DFT results

We ran PBEsol+DMFT at 600 K, paramagnetic on cubic Ag2RuO4 (space group Fd-3m) (double counting: following, kelvin: 600) and found that its Eg (DMFT, paramagnetic) is 0.0 eV, its DMFT long-time local moment along one axis in the paramagnetic state, maximum over sites is 0.7 μB and its maximum DMFT instantaneous local moment √⟨m_z²⟩ is 1.73 μB.
We ran PBE on NiTi2S4 (space group C2/m) and found that its modulus of rigidity (G) is 54 GPa and its Young's modulus of elasticity is 135 GPa.
When monoclinic K2Mn3F12 (space group C2/m) is calculated with r²SCAN+U, the mass density is 2.74 g/cm^3 and the ΔE vs. competing phases is 36 meV atom⁻¹.
We ran r²SCANh on Ni3TeO6 (space group R3) and found that its net spin moment is 0.00 μB per atom.
We ran PBE on cubic Pd2TiIn (space group Fm-3m) and found that its atomic volume is 16.8 Å3/atom.
In experiments on Sr2SnS4 (orthorhombic), the density is 3.66 g/cm³ (calculated from larger X-ray cell). When Sr2SnS4 (space group Ama2) is calculated with r²SCAN+rVV10, the mass density is 3.75 g/cm^3, the ΔE vs. competing phases is 20 meV atom⁻¹ and the atomization energy per atom is 4.46 eV per atom.
When spinel Co2FeS4 (no spin) is calculated with PBE, the mass density is 5.00 g/cm^3, the atomization energy per atom is 4.30 eV per atom and the total density of states (TDOS) at EF is 0.63 per eV per atom.
When tetragonal CsAgCl2 (space group I-42d) is calculated with r2SCAN, the mass density is 4.11 g/cm^3 and the atomization energy per atom is 2.97 eV per atom.